Computed values

- Ta7In (Cmmm, #65): r2SCAN C44 86.2 GPa, C55 87.4 GPa, C66 67.5 GPa
- HfTiC2 (R-3m, #166): r2SCAN C11 501 GPa, C12 123 GPa, C13 127 GPa, C33 494 GPa, C44 191 GPa, C14 3.0 GPa
- lanthanum nickel carbide (LaNiC2) (Cc, #9): r2SCAN C44 72.2 GPa, C55 71.1 GPa, C66 60.1 GPa, C15 -0.5 GPa, C25 12.1 GPa, C35 7.1 GPa
- Y3PdO (Cmcm): r2SCAN C11 152 GPa, C12 60.6 GPa, C13 74.1 GPa, C22 141 GPa, C23 70.6 GPa, C33 111 GPa
- Y2NiIrAl (Imm2, #44): r2SCAN C44 21.9 GPa, C55 56.5 GPa, C66 37.8 GPa
- Ba13Ca2 (P-1, #2): r2SCAN C24 -1.2 GPa, C25 1.1 GPa, C26 2.5 GPa, C34 0.4 GPa, C35 -3.4 GPa, C36 -0.3 GPa
- La8SiTe4S3 (R-3m, #166): r2SCAN+rVV10 C11 113 GPa, C12 34.2 GPa, C13 52.7 GPa, C33 103 GPa, C44 55.3 GPa, C14 -24.3 GPa
- iridium diphosphide (IrP2) (P2_1/c, #14): r2SCAN C44 127 GPa, C55 121 GPa, C66 144 GPa, C15 19.1 GPa, C25 -22.2 GPa, C35 -35.5 GPa
- Y5GaS4 (I4/m, #87): r2SCAN C16 22.8 GPa
- La6Ru2RhAu (R3, #146): r2SCAN C15 3.1 GPa
- ZnCr2O6 (C2/m, #12): r2SCAN+U C44 30.7 GPa, C55 45.7 GPa, C66 17.5 GPa, C15 -19.0 GPa, C25 -14.2 GPa, C35 -18.2 GPa
- Ba2AgZnN (P21/m): r2SCAN+rVV10 C46 2.9 GPa
- FeSn4 (P4/mmm, #123): r2SCAN C11 138 GPa, C12 20.3 GPa, C13 25.7 GPa, C33 121 GPa, C44 27.1 GPa, C66 31.2 GPa
- MnFeCo2Ir2Ga2 (P-4m2): r2SCAN C11 362 GPa, C12 95.4 GPa, C13 177 GPa, C33 274 GPa, C44 132 GPa, C66 48.1 GPa
- Ni7Pt2Cu (P-1, #2): r2SCAN C45 22.4 GPa, C46 17.2 GPa, C56 7.0 GPa
- Sc2Mg2Au3 (R-3m, #166): r2SCAN C11 122 GPa, C12 68.3 GPa, C13 47.9 GPa, C33 128 GPa, C44 29.8 GPa, C14 -1.6 GPa
- AgCd2InS4 (I-42m, #121): r2SCAN+rVV10 C11 73.8 GPa, C12 57.7 GPa, C13 57.2 GPa, C33 71.9 GPa, C44 22.1 GPa, C66 23.2 GPa
- SrAl2Cl8 (P2/c): r2SCAN+rVV10 C11 15.5 GPa, C12 5.9 GPa, C13 11.4 GPa, C22 41.9 GPa, C23 14.3 GPa, C33 34.4 GPa
- Ba5In3Ga2Sn (P-6m2, #187): r2SCAN C11 55.2 GPa, C12 19.5 GPa, C13 15.8 GPa, C33 69.6 GPa, C44 17.3 GPa
- SrIr2Al9 (I4_1/amd, #141): r2SCAN C11 211 GPa, C12 69.4 GPa, C13 71.6 GPa, C33 178 GPa, C44 46.4 GPa, C66 64.7 GPa
- Li-natrolite (Li2Al2Si3O10·2H2O): r2SCAN C44 16.3 GPa, C55 19.2 GPa, C66 54.4 GPa
- BaSr(SO4)2 (P-3m1, #164): r2SCAN C11 84.1 GPa, C12 42.1 GPa, C13 36.6 GPa, C33 79.1 GPa, C44 29.4 GPa, C14 14.1 GPa
- Y2Ni3ZnGe4 (P-4m2, #115): r2SCAN C11 204 GPa, C12 57.0 GPa, C13 99.4 GPa, C33 183 GPa, C44 64.2 GPa, C66 47.9 GPa
- C24H24B2O6 (P-1, #2): r2SCAN+rVV10 C45 6.6 GPa, C46 6.4 GPa, C56 1.9 GPa